Calculated properties

1. β-phase Si₃N₄ (0001) surface functionalized with fluorine at 6.0 atoms/nm² and NH at 6.0 groups/nm², etch step (*N)2SiF2 + HF(g) → (*N)SiF3 + *NH (HF breaking the Si-N back bond; once the site has reacted with 1 HF; the site also has a dative bond to *NH2), A_cell = 1.50 nm²: RPBE//r2SCAN+rVV10 (remark: r2SCAN+rVV10 missed its lab check on barriers; a lower adsorbed state, with the proton already passed, may exist) E_a (from the adsorbed state) 1.30 eV
2. reaction H2* → 2 H* on Ru(0001) precovered with 1.3 cymene per nm², 1.59 nm² cell, cymene: p-cymene: RPBE//rev-vdW-DF2 (remark: an adsorbed state may be short-lived; the top lies below the separated reactants or products) activation energy from the adsorbed reactant -0.05 eV
3. gaseous GeMe3(NHtBu): PBE0-D3(BJ) shortest Ge–C bond distance between the central atom and a ligand 1.947 Å, longest germanium-carbon distance from centre to ligand 1.957 Å, Ge-N internuclear separation (center-ligand) 1.846 Å, IAO charge on the central Ge 1.11 e, Bader charge of the central Ge atom 1.76 e
4. bare Si(100), with buckled dimers (p(2×2)), C atom (in C2H6N; bonded to 3 H and N; one of 2 alike) of the adsorbed product of the step HfCp(NMe2)3 → Hf(C5H5)(NMe2)2* + NMe2*, coverage 0.85 per nm²: HSE06 ΔSCF on r2SCAN+rVV10 geometries (remark: its lab check passed, but had no case like this; the product may have lower forms) C 1s core-electron binding energy (CEBE) from the adsorbate-free substrate's vacuum level on a scale anchored to one measured line 290.43 eV
5. CaRu2Ge2 in I4/mmm, r2SCAN structure: LAK + Boltzmann transport with a constant mean free path (remark: not checked against measurements) transverse Lorentz-force magnetoresistance Δρ/ρ (mean over three axes, B × MFP = 100 T nm) 1.4 %, transverse Lorentz-force magnetoresistance Δρ/ρ (mean over three axes, B × MFP = 1000 T nm) 50 %, longitudinal orbital MR (three-axis average, field × mean free path = 100 T nm) 0.60 %, longitudinal orbital MR (three-axis average, field × mean free path = 1000 T nm) 9.3 %
6. OH-terminated amorphous HfO₂ (6.7 OH nm⁻²), reaction OH* + AcOH → OAc* + H2O (AcOH = acetic acid), lateral cell area 1.19 nm², under 10 Pa of gas: transition-state theory on HSE06-D3(BJ)//r2SCAN+rVV10 (remark: r2SCAN+rVV10 missed its lab check on sticking probabilities; one patch of a glass that a learned potential made; with estimated vibrations) lg(r_net / s⁻¹) per site, competing pathways excluded, T = 150 °C 4.5, lg(r_net / s⁻¹) per site, competing pathways excluded, T = 250 °C 4.5, lg(r_net / s⁻¹) per site, competing pathways excluded, T = 350 °C 4.4, lg(r_net / s⁻¹) per site, competing pathways excluded, T = 450 °C 4.4
7. SiF₂ adsorbed on the hydroxylated (0001) surface of α-Al₂O₃, with 15.3 bridging OH groups per nm², adsorbed without dissociation, 0.73/nm²: r2SCAN+rVV10 net Bader charge of the adsorbate 0.03 e, vacuum energy level shift on adsorption 0.85 eV
8. a free-standing (010) film of 6 cation layers cut from polar orthorhombic (Pca21) ZrO2, polar axis c, with 2 × (O added as a peroxide) on each face per 27 Å² cell: HSE06 on r2SCAN+rVV10 geometries (remark: not checked against measurements) surface energy γ (mean of both faces, relative to the crystal and free O2 at 0 K) 2.05 J/m2, formation energy relative to monoclinic P21/c bulk and gas-phase O₂ at 0 K 635.5 meV per cation, bulk energy difference ΔE, parent phase minus monoclinic (P21/c) phase 62.7 meV per cation, energy change on O₂ uptake by the bare film to form peroxide, per oxygen atom added (negative if favored) 0.258 eV, magnitude of the vacuum-level step across the film 0.02 eV, ionization energy shift with respect to the bare film (referenced to the bulk band edge, average of both faces) 1.83 eV
9. bare, unpassivated (100) MgO, N atom (bonded to 2 C and Zr, and to Mg of the surface; one of 3 alike) of intact adsorbed ZrCp(NMe2)3, adsorbed at a surface density of 0.71 × 10¹⁴ per cm²: PBEsol ΔSCF on r2SCAN+rVV10 geometries (remark: not checked against measurements; a bond of the surface opens) N 1s core-level shift relative to N bonded to 2 C and Zr in gas-phase ZrCp(NMe2)3 -0.62 eV
10. H_i defect in amorphous In-Ga oxide, cation ratio In:Ga = 1:5, averaged over sites: r2SCAN + transition-state theory (remark: a learned potential made the glass; not checked against measurements; in r2SCAN it would probably ionise first at some sites) log10 of the hop rate (s⁻¹) for the lowest-barrier H jump between metal atoms, charge state -1, 100 °C 2.5, log10 of the hop rate (s⁻¹) for the lowest-barrier H jump between metal atoms, charge state -1, 250 °C 5.5, log10 of the hop rate (s⁻¹) for the lowest-barrier H jump between metal atoms, charge state -1, 400 °C 7.2
11. CH₃CH(CH₂)CH₃ on the mixed aluminum/rhodium-terminated RhAl (110) surface: rev-vdW-DF2 net Bader charge of the adsorbate -0.20 e, ΔWF on adsorption, 1.01 nm² per adsorbate -0.39 eV, wavenumber of the stiffest harmonic adsorbate mode 3006 cm⁻¹
12. alpha-quartz SiO2 in P3221, Al on Si's site next to N on O's site, charge +1, spin 1/2, about C1 symmetry, nucleus: O with 1 N at 1.34 Å and 1 Si at 1.73 Å, 1.34 Å from the atom with the most spin: DFT-HSE06 smallest-magnitude principal value of the ¹⁷O hyperfine tensor 14.8 MHz, ¹⁷O HFC principal value A_ii (second largest in magnitude) 18.3 MHz, oxygen-17 hyperfine interaction tensor eigenvalue farthest from zero -130 MHz, A_iso^core(¹⁷O) 38.8 MHz
13. hydroxylated β-Ga2O3(010), with 5.8 terminal OH and 5.8 bridging OH per nm², after replacing 2.9 OH per nm² by Br, 1.37 nm² cell: r2SCAN+rVV10 (remark: from a provisional projection) mean ICOHP per Br–Ga bond, added Br with 1 Ga neighbours -5.78 eV, mean ICOBI per Br–Ga bond, added Br with 1 Ga neighbours 0.80
14. amorphous In-Ga-Zn oxide (In:Ga:Zn = 2:1:2), O atom (neighbours Ga at 1.93 Å (which has 5 O), Zn at 1.98 Å (5 O), Zn at 2.00 Å (4 O), In at 2.13 Å (6 O)), defect-free, quenched sample 2, 1 eV broadening, energy scale calibrated to ZnO's measured peak: r2SCAN with a full core hole (remark: such values missed their lab check; a learned potential made the glass) photon energy at which the O K-edge absorption cross section first reaches 0.25 Mb 532.53 eV, center of mass of the O K-edge XAS spectrum between 528 and 548 eV 538.84 eV, location of the 1st of 3 maxima in the O K-edge absorption cross-section 534.9 eV, energy of the 2nd of 3 maxima in the oxygen K-edge X-ray absorption spectrum 537.9 eV, O K-edge absorption peak energy (3rd of 3 peaks) 541.0 eV
15. bare W(110), reaction Mo(CO)6 → Mo(CO)5* + CO* at a full inhibitor layer of (dimethylamino)trimethylsilane (bound by SiMe3(NMe2) → SiC5H14N* + ½ H2; 2.0 per nm²), less one molecule per cell,, 1.48 nm² cell: optB88-vdW//r2SCAN+rVV10 (remark: not checked against measurements; other bonds change too) reaction energy before product desorption, relative to the separated reactants -5.37 eV
16. the reaction CH3CHNCH3* → CH3CNCH3* + H* on Ni/Si-terminated NiSi(111): RPBE//rev-vdW-DF2 (remark: not checked against measurements) reaction energy E_rxn, non-interacting separate adsorbates -0.21 eV